We ran r2SCAN on Au4CuSc (P4/mmm, #123) and found that its average interband ε₂ between 800 and 2500 nm is 28.

When Au4PdMg2 (I4/mmm, #139) is calculated with r2SCAN, the average interband ε₂ between 800 and 2500 nm is 55.

We ran r2SCAN on Sc8P3NS4 (R-3m, #166) and found that its average interband ε₂ between 800 and 2500 nm is 7.8.

When FeGdSi (P4/nmm, #129) is calculated with r2SCAN, the average interband ε₂ between 800 and 2500 nm is 25.

When AlNb2Ta3 (Cmmm, #65) is calculated with r2SCAN, the average interband ε₂ between 800 and 2500 nm is 48.

We ran r2SCAN on Ca4Pd2AgAu (R-3m) and found that its average interband ε₂ between 800 and 2500 nm is 18.

We ran r2SCAN on Ti4BC2 (Cmcm, #63) and found that its average interband ε₂ between 800 and 2500 nm is 26.

When NiYbB4 (Pbam, #55) is calculated with r2SCAN, the average interband ε₂ between 800 and 2500 nm is 35.

We ran r2SCAN on Au4Ag3Cu2 (C2/m, #12) and found that its average interband ε₂ between 800 and 2500 nm is 16.

We ran r2SCAN on TaRh2 (Pnma) and found that its average interband ε₂ between 800 and 2500 nm is 44.

When SnAl3In2Ba5 (P-6m2, #187) is calculated with r2SCAN, the average interband ε₂ between 800 and 2500 nm is 21.

We ran r2SCAN on Sc3PbC (Pm-3m) and found that its average interband ε₂ between 800 and 2500 nm is 8.5.